Calculated properties

r2SCAN meta-GGA run on Cd4S3Se in I4/mmm finished: cell volume per atom = 21.0 Å³/atom
PET-OMAD-S (machine-learned potential) run on V3Mo in Immm finished: cell volume per atom = 13.5 Å³/atom
DFT (PBEsol) run on LuZnGa3 in I4mm (remark: doubtful) finished: c-axis Drude plasma frequency = 3.950 eV
DFT-LDA run on rock-salt AgBr in Fm-3m finished: longitudinal sound speed in the polycrystalline material = 3.354 km/s, vt (polycrystal) = 1.323 km/s, Debye temperature ΘD from the average sound velocity = 159.7 K; vs experimental value: longitudinal speed of sound = 3.06 km/s (low temperature, LA phonon velocity near zone centre), Debye temperature = 140 K (calorimetric, Debye fit near T = 0.3 theta)
vdW-DF-C09 run on NaCuHgSnSe4 in I-4, -1.2% biaxial strain in the (110) plane finished: strain energy = 1.926 meV per atom, average in-plane stress (tensile positive) = -0.751 GPa
r²SCAN+SOC run on isoferroplatinum (FePt3) (remark: not the ground state) finished: density of states within about 0.2 eV of the Fermi energy = 0.760 states/eV per atom, highest spin moment of any atom = 3.497 μ_B, largest single-atom μ_orb (magnitude) = 0.073 μ_B; vs experimental value: ordered moment = 3.3 μB (Cu3Au type, for Fe, 0 K, saturation moment)
DFT-LDA run on Ta2Si in P-3m1, -3% biaxial strain in the (10-10) plane finished: density of states within about 0.2 eV of the Fermi energy = 0.430 states/eV per atom, average electron speed at the Fermi level = 5.175 10⁵ m/s, strain energy = 16.28 meV per atom, average in-plane stress (tensile positive) = -5.505 GPa
HSE06 hybrid DFT run on CaPtN in P42/mmc, +3% biaxial strain in the (110) plane finished: cell volume per atom = 17.4 Å³/atom